DFT results

TS1 (aqueous Si–N cleavage by HF2⁻, Si(OH)3-N(CH3)2 cluster model of SiCN), 3 further explicit waters, etchant at 1 mol/L, associative path; at this point: Si-F forms | B3LYP-D4/C-PCM | Si–N distance to the leaving group 1.890 Å | imag. freq. (abs. value) 159 cm⁻¹ | bond-forming Si–F distance 2.409 Å | bond angle between the attacking and departing groups 170 °